Computed values

When a free-standing (100) film of 6 cation layers cut from antipolar orthorhombic (Pbca) Hf0.5Zr0.5O2 (indexed on a 10.0 × 5.2 × 5.1 Å cell, Hf and Zr in alternate planes, with 2 HCl taken up on each face per 27 Å² cell) is calculated with PBEsol on r²SCAN+rVV10 geometries (remark: not checked against measurements), the surface formation energy (mean of both faces, relative to the crystal and free HCl at 0 K) is -0.26 J/m^2, the total energy referenced to the bulk monoclinic (P21/c) crystal and isolated HCl molecules at T = 0 K is -29.9 meV per cation and the energy of the parent bulk crystal relative to the bulk monoclinic (P21/c) phase is 40.9 meV per cation. When a vacuum-separated HfO2 (010) slab containing 2 cation planes and constructed from the non-centrosymmetric orthorhombic structure (space group Pca2_1) (polar axis ∥ c, surface O-to-F exchange (2 F per O) at a coverage of 2 exchanged O per 26 Å² on each face) is calculated with HSE06 on r²SCAN+rVV10 geometries (remark: not checked against measurements; it may have no barrier to the lower form; only metastable), the surface formation energy (mean of both faces, relative to the crystal and free HF and H2O at 0 K) is -0.86 J/m^2, the formation energy relative to bulk monoclinic P21/c and gas-phase HF and H2O at 0 K is -630.9 meV per cation and the abs(E_vac(top face) − E_vac(bottom face)) is 0.02 eV. When a substrate-free (001) film of beta-Ga2O3 (C2/m) made up of 6 cationic layers (ε_∥ = -2% (biaxial), both faces clean, (hkl) in the 12.2 × 3.0 × 5.8 Å setting) is calculated with r²SCAN on r²SCAN+rVV10 geometries (remark: not checked against measurements), the surface formation energy (mean of both faces, relative to the equally strained crystal) is 1.60 J/m^2 and the energy relative to the bulk β (C2/m) phase without strain is 326.8 meV per cation. We ran r²SCAN+rVV10 on rescaled PBEsol geometries on the crystal surface cut parallel to the (7 11 9) plane of titanium mononitride (TiN) (space group Fm-3m) (stepped surface vicinal to Ti-ended (111), unreconstructed, PBEsol ground-state edge termination at mid-range μ, 3-fold coordinated Ti as least-coordinated atom, 1 more N atom per period than bulk and terraces) (remark: not checked against measurements; a single point with large forces left, so relaxing it would change the energy; run without spin, though a magnetic state lies lower) and found that its surface formation energy (chemical potentials midway between the pure elements' limits) is 3.99 J/m^2. We ran LDA on r²SCAN+rVV10 geometries on a cubic-derived (Fm-3m) ZrO2 (111) film with 5 layers of metal ions and vacuum on both sides (in-plane lattice strained +3% biaxially, without adsorbates, symmetry held) (remark: not checked against measurements; keeps its phase only while its symmetry is held) and found that its surface formation energy (mean of both faces, relative to the equally strained crystal) is 1.49 J/m^2, its E_rel (ref. bulk m-phase, P21/c, at zero strain) is 624.6 meV per cation and its abs(E_vac(top face) − E_vac(bottom face)) is 0.00 eV.